Simulation summary

We ran LAK on r2SCAN geometries on an O atom (bonded to 3 In and 1 Zn; to 2 In, 1 Ga and 1 Zn without the defect; 2.34 Å from the defect) at an O vacancy (charge +2; the missing O was bonded to 2 In and 1 Zn; nearest metals In at 2.0 Å, In at 2.1 Å, Zn at 2.8 Å, Zn at 3.5 Å and Ga at 3.6 Å) in amorphous form of InGaZnO4 (remark: such values missed their lab check; a learned potential made the glass; includes a lasting rearrangement of the glass; the sign means little, as η is near 1) and found that its ¹⁷O QCC (C_Q) is -5.20 MHz.